Formula	Symmetry	Case	Functional	Remark	Result
the reaction CH2CH(O)CHCH* → CH2CHO* + C2H2* on Mo(110)	-	-	optB88-vdW//rev-vdW-DF2	the same calculation in rev-vdW-DF2 missed its lab check; the barrier may be too low, as DFT didn't follow the whole path	activation energy from the adsorbed reactant 0.34 eV
WC	P-6m2	free-standing 0.99 nm thick (0001) film, 7 atomic layers, both faces W-terminated, 300 K, current along [11-20]	PBEsol + non-self-consistent spin-orbit coupling on rescaled r2SCAN geometries	not checked against measurements	ballistic conductance per unit width G/W 6.77 G₀/nm; specific ballistic conductance Gb/A 0.530 ×10¹⁵ S/m²; ballistic conductance per unit area normalised by its bulk value 1.78; conductivity relative to bulk at the same constant relaxation time 1.79